Crystal	Space group	Case	Functional	Remark	Result
beta-Si3N4	P63/m	Al on Si's site next to C on Si's site, charge 0, spin 1/2, about C1 symmetry, nucleus: Al with 4 N at 1.81 to 1.93 Å, part of the defect, 3.33 Å from the atom with the most spin	HSE	-	²⁷Al quadrupolar coupling constant 5.63 MHz; ηQ 0.53; site spin magnetisation (Voronoi-cell integration) -0.001 electrons; site-projected net spin of p character (PAW sphere) -0.001 electrons
alpha-Al2O3	-	Al vacancy next to Ge at the Al position (V_Al–Ge_Al), charge +1, spin 3/2, about C3 symmetry, nucleus: Al with 6 O at 1.84 to 1.99 Å, 1.87 Å from the atom with the most spin, mean of 3 alike	DD-PBE0 on HSE06 geometries	a state with opposed spins is lower; the ground state is unsure	²⁷Al quadrupolar coupling constant -2.13 MHz; site spin magnetisation (Voronoi-cell integration) -0.005 electrons
AlN	-	N on the Al site (N_Al), charge -3, spin 1/2, about C1 symmetry, nucleus: Al with 5 N at 1.83 to 2.17 Å, 1.97 Å from the atom with the most spin	DD-PBE0 on HSE06 geometries	-	²⁷Al quadrupolar coupling constant -7.75 MHz; site spin magnetisation (Voronoi-cell integration) 0.001 electrons
ZnGaInO4	P2/m, No. 10	O self-interstitial next to Al at the Ga position (O_i–Al_Ga), Ga and Zn ordered in rows, charge +1, spin 1/2, about Cs symmetry, nucleus: Al with 5 O at 1.81 to 1.95 Å, part of the defect, 1.95 Å from the atom with the most spin	DD-PBE0 on HSE06 geometries	-	²⁷Al quadrupolar coupling constant 1.82 MHz; site spin magnetisation (Voronoi-cell integration) -0.002 electrons
Si	-	interstitial Fe next to Al at a substitutional site (Fe_i–Al_Si), charge 0, spin 3/2, about Cs symmetry, nucleus: Al with 4 Si at 2.38 to 2.49 Å and 1 Fe at 2.46 Å, part of the defect, 2.46 Å from the atom with the most spin	PBEsol on HSE06 geometries	-	²⁷Al quadrupolar coupling constant -11.5 MHz; site spin magnetisation (Voronoi-cell integration) 0.081 electrons